Computed values

Calculations on PdAsSe (P213) with r²SCAN yield a mean Bader basin volume (Pd) of 17.2 Å³, a mean Bader basin volume (As) of 18.8 Å³ and a mean Bader basin volume (Se) of 22.0 Å³.